{"formula": "amorphous In-Ga-Zn oxide (In:Ga:Zn = 5:1:3)", "case": "O atom (bonded to 1 In and 2 Zn; to 2 In and 2 Zn without the defect; 3.71 Å from the defect) at an O vacancy holding two H (charge +2; as one H on metal and a hydroxyl; the missing O was bonded to 2 In and 1 Zn; nearest metals In at 2.0 Å, In at 2.1 Å, Zn at 2.3 Å, In at 3.2 Å and Zn at 3.3 Å)", "xc": "HSE06 on r²SCAN geometries", "remark": "such values missed their lab check; a learned potential made the glass", "quadrupole coupling C_Q of ¹⁷O [MHz]": -3.75}